Simulation summary

crystal & symmetry & case & functional & result \\
\hline
VZrS4 & P-6m2, hexagonal & -1% (0001) biaxial strain & LDA & electronic DOS in a window of about ±0.2 eV centered on the Fermi energy 0.480 states/eV per atom; spin polarisation of the electronic states near the Fermi level -35.94 %; maximum local spin moment 0.457 Bohr magnetons \\
ZrVS2Te2 & P-6m2, hexagonal & with the lattice vectors of WZrS2Te2 & rVV10 & electronic DOS in a window of about ±0.2 eV centered on the Fermi energy 0.853 states/eV per atom; spin polarisation of the electronic states near the Fermi level -22.35 %; maximum local spin moment 0.732 Bohr magnetons \\
Ru3SiGe4 & P3m1, trigonal & - & SCAN & electronic DOS in a window of about ±0.2 eV centered on the Fermi energy 0.687 states/eV per atom \\
PdCo2Mn & Pmm2, orthorhombic & with the lattice vectors of MnCo2Ni & PBEsol & electronic DOS in a window of about ±0.2 eV centered on the Fermi energy 1.431 states/eV per atom; Fermi-surface average of v_F 1.874 10⁵ m/s; spin polarisation of the electronic states near the Fermi level 25.88 %; maximum local spin moment 1.848 Bohr magnetons \\
NiSi2 & Fm-3m, cubic & 12 GPa & PBE & electronic DOS in a window of about ±0.2 eV centered on the Fermi energy 0.288 states/eV per atom; Fermi-surface average of v_F 6.373 10⁵ m/s \\
BiCuTe2 & P3m1, trigonal & - & PW91 & electronic DOS in a window of about ±0.2 eV centered on the Fermi energy 0.325 states/eV per atom \\
Re2W & Fmmm, orthorhombic & - & PBE & electronic DOS in a window of about ±0.2 eV centered on the Fermi energy 0.889 states/eV per atom; Fermi-surface average of v_F 6.814 10⁵ m/s \\
Ni3PdSi4 & Pm, monoclinic & - & PBEsol & electronic DOS in a window of about ±0.2 eV centered on the Fermi energy 0.311 states/eV per atom \\